dissociation of adsorbed SiHBr into adsorbed SiBr and adsorbed H on the Si-terminated (021) surface of C49-TiSi2 (indexed with a < c < b) / optB88-vdW//rev-vdW-DF2 (remark: the same calculation in rev-vdW-DF2 missed its lab check) / forward activation barrier from the adsorbed reactant 0.36 eV